Calculations on the junction between In0.375Al0.625N and Al0.125Ga0.875N, coherently strained to (0001)-oriented In0.375Al0.625N with HSE06+SOC yield a calculated bandgap of In0.375Al0.625N of 2.85 eV and a calculated bandgap of Al0.125Ga0.875N of 3.05 eV.
With HSE06+SOC, we obtain for the junction between Al0.625Ga0.375N and In0.1875Ga0.8125N, coherently strained to (0001)-oriented GaN a calculated bandgap of Al0.625Ga0.375N of 4.31 eV.